Calculated properties

| compound | case | method | remark | work of separation for the easiest cleavage plane [J m⁻²] |
|---|---|---|---|---|
| C54-TiSi2(001)/C54-TiSi2(001) interface containing H at an areal density of 6.8 × 10¹⁴ atoms/cm² | bottom layer first, close-packed atomic rows parallel, lattice parameters ordered a < b < c | r2SCAN meta-GGA | this method missed its lab check; an idealized interface | 3.30 |